Calculations on tetragonal CaYCu (space group I4mm, no. 107) with r2SCAN meta-GGA yield an average interband dielectric loss factor ε″ over the 800–2500 nm band of 28.